Simulation summary

* intergranular diffusion of O along the Σ5 (210)[001] symmetrical tilt boundary in fcc Ir: RPBE (remark: the same calculation in r2SCAN missed its lab check) segregation energy referenced to the solute's lowest-energy site in bulk Ir (negative values favor segregation) -1.24 eV
* indium diffusion along the coincidence-site-lattice interface between iridium (111) and titanium-terminated TiN(111), matched at 16:13 surface cells, rotated by 13.9°, TiN strained by 0.8% and 0.8%: RPBE (remark: the same calculation in r2SCAN missed its lab check; an idealized interface; metastable, as the host can rebuild around the defect) segregation energy referenced to the solute's lowest-energy site in bulk Ir (negative values favor segregation) -0.39 eV